Within HSE06 on r2SCAN geometries, an In atom (bonded to 5 O; to 6 O without the defect; 2.42 Å from the defect) at an O vacancy (charge 0; the missing O was bonded to 2 In and 2 Ga; nearest metals In at 1.9 Å, Ga at 1.9 Å, Ga at 2.4 Å, In at 2.4 Å and In at 3.6 Å) in amorphous multicomponent oxide with In, Ga and Zn cations in a mole ratio of 2:3:1 (remark: such values missed their lab check, which had only other elements; a learned potential made the glass) is found to have a ¹¹⁵In nuclear quadrupole coupling constant (C_Q) of 162 MHz. a freestanding (011)-oriented nonpolar Pbcn HfO2 thin film with a thickness of 8 cation layers (indices for (a, b, c) = (4.9, 5.7, 5.2) Å, 2 H2O(ads) per 38 Å² on each side) was studied in LDA on r2SCAN+rVV10 geometries (remark: not checked against measurements), where its energy above the monoclinic bulk (space group P21/c), with H2O referenced to the free molecule at 0 K equals 252.4 meV per cation and its relative energy of the parent bulk polymorph, referenced to bulk monoclinic P21/c equals 184.9 meV per cation. Within r2SCAN+rVV10, a surface Ir atom (bonded to 9 Ir, and to Co of the adsorbate; level with the adsorbate-free surface's top heavy atom; one of 2 alike) beside intact adsorbed CoCp2 on clean Ir(111) surface (areal coverage of 0.98 per square nanometer) (remark: partly dissociated, with a bond stretched by over 18%; may be in another magnetic state) is found to have a shortest Ir–Ir bond of 2.69 Å, a length of the longest iridium–iridium bond of 2.75 Å and a surface–adsorbate Ir–Co bond length of 2.65 Å. Within DD-PBE0 on HSE06 geometries, interstitial Ir in 4H-SiC in P63mc (4H polytype, charge 0, spin 1/2, about C1 symmetry, nucleus: Si with 4 C at 1.80 to 1.89 Å, 5.38 Å from the atom with the most spin) is found to have a local spin population from Voronoi analysis of 0.006 electrons.